Calculated properties

* 10H-ZnS [P63mc, No. 186], -1.5% biaxial strain in the (11-20) plane: HSE06 calculated Eg^dir 3.430 eV; vs experiment: unstrained ZnS (zincblende, F-43m): band gap = 3.68 eV (300 K)